crystal & space group & case & functional & remark & result \\
\hline
m-hafnium oxide & - & complex formed by interstitial hydrogen and a substitutional lanthanum impurity at the hafnium site, charge +1, spin 1/2, about C1 symmetry, nucleus: O with 1 O at 2.09 Å and 4 Hf at 2.20 to 2.47 Å, 2.09 Å from the atom with the most spin & DD-PBE0 on HSE06 geometries & - & isotropic ¹⁷O hyperfine constant A$_{iso}$ -72.4 MHz; anisotropic part b of the ¹⁷O hyperfine interaction (A∥ = a$_{iso}$ + 2b) -73.4 MHz; ¹⁷O quadrupole coupling constant -7.11 MHz; ∫(ρ↑ − ρ↓) dV over the atom's Voronoi cell 0.451 electrons \\
α-quartz silica & P3$_{2}$21, no. 154 & complex formed by a substitutional fluorine impurity at the oxygen site and a substitutional arsenic impurity at the silicon site, charge -1, spin 1/2, about C1 symmetry, nucleus: O with 1 Si at 1.58 Å and 1 As at 1.90 Å, part of the defect, 1.9 Å from the atom with the most spin & HSE06 & this charge is never the stable one & isotropic ¹⁷O hyperfine constant A$_{iso}$ -25.0 MHz; anisotropic part b of the ¹⁷O hyperfine interaction (A∥ = a$_{iso}$ + 2b) -12.0 MHz; ¹⁷O quadrupole coupling constant -3.79 MHz; EFG asymmetry parameter η 0.76; ∫(ρ↑ − ρ↓) dV over the atom's Voronoi cell 0.076 electrons; s contribution to the site's PAW-sphere spin magnetisation 0.003 electrons \\
α-Al2O3 & R-3c & N on O's site next to interstitial H, charge -1, spin 1/2, about C1 symmetry, nucleus: O with 4 Al at 1.87 to 1.99 Å and 1 H at 2.04 Å, 2.04 Å from the atom with the most spin & PBEsol on HSE06 geometries & this charge is never the stable one & isotropic ¹⁷O hyperfine constant A$_{iso}$ -37.6 MHz; anisotropic part b of the ¹⁷O hyperfine interaction (A∥ = a$_{iso}$ + 2b) -9.43 MHz; ¹⁷O quadrupole coupling constant 2.07 MHz; ∫(ρ↑ − ρ↓) dV over the atom's Voronoi cell 0.055 electrons \\
beta-gallium oxide & - & complex formed by a substitutional carbon impurity at the oxygen site and a substitutional carbon impurity at the oxygen site, charge -1, spin 1/2, on the O site with 3 Ga at a mean 1.87 Å and the O site with 3 Ga at a mean 1.87 Å, about C2h symmetry, nucleus: O with 3 Ga at 1.83 to 1.96 Å, 3.18 Å from the atom with the most spin, mean of 4 alike & DD-PBE0 on HSE06 geometries & - & isotropic ¹⁷O hyperfine constant A$_{iso}$ -0.68 MHz; anisotropic part b of the ¹⁷O hyperfine interaction (A∥ = a$_{iso}$ + 2b) -0.94 MHz; ¹⁷O quadrupole coupling constant 5.02 MHz; ∫(ρ↑ − ρ↓) dV over the atom's Voronoi cell 0.005 electrons \\
bixbyite In2O3 & Ia-3 & interstitial F next to interstitial H, charge +1, spin 1/2, about C1 symmetry, nucleus: O with 4 In at 2.22 to 2.27 Å and 1 O at 2.45 Å, with the most spin & DD-PBE0 on HSE06 geometries & the defect's images may have set the spin's place & isotropic ¹⁷O hyperfine constant A$_{iso}$ -28.3 MHz; anisotropic part b of the ¹⁷O hyperfine interaction (A∥ = a$_{iso}$ + 2b) -71.2 MHz; ¹⁷O quadrupole coupling constant -8.51 MHz; ∫(ρ↑ − ρ↓) dV over the atom's Voronoi cell 0.441 electrons \\
HfZrO4 & Pc & interstitial O, polar orthorhombic phase, Hf and Zr in alternate (001) planes, charge +1, spin 1/2, about C1 symmetry, nucleus: O with 1 O at 1.31 Å, 1 Hf at 2.14 Å and 1 Zr at 2.21 Å, part of the defect and with the most spin & HSE06 & this charge is never the stable one & isotropic ¹⁷O hyperfine constant A$_{iso}$ -44.5 MHz; anisotropic part b of the ¹⁷O hyperfine interaction (A∥ = a$_{iso}$ + 2b) -89.9 MHz; ∫(ρ↑ − ρ↓) dV over the atom's Voronoi cell 0.494 electrons; s contribution to the site's PAW-sphere spin magnetisation 0.008 electrons; atomic p spin population ρ$_{p}$ (PAW sphere) 0.427 electrons \\
sinoite (disilicon dinitride oxide) & - & substitutional zinc impurity at the silicon site, charge 0, spin 1, about C1 symmetry, nucleus: O with 2 Si at 1.61 to 1.64 Å, 2.66 Å from the atom with the most spin & HSE06 & - & isotropic ¹⁷O hyperfine constant A$_{iso}$ -5.13 MHz; anisotropic part b of the ¹⁷O hyperfine interaction (A∥ = a$_{iso}$ + 2b) -1.85 MHz; ¹⁷O quadrupole coupling constant -5.22 MHz; EFG asymmetry parameter η 0.17; ∫(ρ↑ − ρ↓) dV over the atom's Voronoi cell 0.019 electrons; s contribution to the site's PAW-sphere spin magnetisation 0.001 electrons \\
quartz-type germanium dioxide & - & interstitial hydrogen, charge 0, spin 1/2, about C1 symmetry, nucleus: O with 2 Ge at 1.73 to 1.79 Å, 1.79 Å from the atom with the most spin & PBEsol on HSE06 geometries & this charge is never the stable one & isotropic ¹⁷O hyperfine constant A$_{iso}$ -117 MHz; anisotropic part b of the ¹⁷O hyperfine interaction (A∥ = a$_{iso}$ + 2b) -5.84 MHz; ¹⁷O quadrupole coupling constant -8.03 MHz; ∫(ρ↑ − ρ↓) dV over the atom's Voronoi cell 0.051 electrons \\
InGaZnO4 & P2/m & Li on Zn's site, Ga and Zn ordered in rows, charge +1, spin 1, about C1 symmetry, nucleus: O with 1 Li at 1.95 Å and 3 In at 2.14 to 2.16 Å, 2.83 Å from the atom with the most spin & HSE06 & - & isotropic ¹⁷O hyperfine constant A$_{iso}$ -5.29 MHz; anisotropic part b of the ¹⁷O hyperfine interaction (A∥ = a$_{iso}$ + 2b) 3.34 MHz; ¹⁷O quadrupole coupling constant 2.07 MHz; EFG asymmetry parameter η 0.31; ∫(ρ↑ − ρ↓) dV over the atom's Voronoi cell 0.073 electrons; s contribution to the site's PAW-sphere spin magnetisation 0.002 electrons \\
anatase (titanium dioxide) & - & substitutional aluminum impurity at the titanium site, charge +1, spin 1, about Cs symmetry, nucleus: O with 3 Ti at 1.91 to 2.02 Å, 2.71 Å from the atom with the most spin, mean of 2 alike & r²SCAN on HSE06 geometries & a lower, rearranged state exists; in a test radical the isotropic part was over 25% off the all-electron value & isotropic ¹⁷O hyperfine constant A$_{iso}$ -7.26 MHz; anisotropic part b of the ¹⁷O hyperfine interaction (A∥ = a$_{iso}$ + 2b) -5.06 MHz \\